## HfZr2N2Te (space group P63/mmc)
r2SCAN results
net magnetic moment μ: 0.00 μB/atom

## AlCLi (space group F-43m, No. 216)
r2SCAN results
hydrogenic donor ionization energy E_D: 29.4 meV
a_B* of a hydrogen-like donor: 20.3 Å
effective static dielectric constant seen by a point charge: 11.9